DFT results

Calculations on a surface Ga atom (bonded to 3 O, and to Mo of the adsorbate; level with the adsorbate-free surface's top heavy atom) beside intact adsorbed Mo(CO)6 on bare (010) face of beta-Ga2O3 (adsorbate coverage of 0.73 per nm²) with r²SCAN ΔSCF on r²SCAN+rVV10 geometries (remark: its lab check passed, but had no case like this; the surface is metastable, as it has a lower form) yield a core-level Ga 2p3/2 binding-energy shift (relative to the substrate's own line) of 0.78 eV, an initial-state part of the Ga 2p3/2 shift (relative to the substrate's own line) of 1.33 eV and a final-state (screening) part of the Ga 2p3/2 shift (relative to the substrate's own line) of -0.55 eV.